Within r2SCAN, RhNiTa$_{2}$B$_{2}$(012) surface (Pmn2$_{1}$) (no spin) is found to have a surface energy of 3.03 J/m^2.
As measured, ZnCu2SiTe4 (tetragonal) has a density of 5.795 g/cm³ (from X-ray cell). Within r2SCAN, ZnCu$_{2}$SiTe$_{4}$ (Pmn2$_{1}$) is found to have a calculated density of 5.71 g/cm³ and a cohesive energy of 3.10 eV atom⁻¹.
Within r²SCAN+rVV10, SrBi2O4 (C2/m) is found to have an atomic volume of 17.8 Å³ per atom.
Within r²SCAN+rVV10, $\mathrm{v_{Te}}^{×}$ in AgSbTe$_{2}$ (silver antimony telluride) (P4/mmm) (Te-rich) is found to have a defect formation enthalpy ΔH$_{f}$ of 0.73 eV.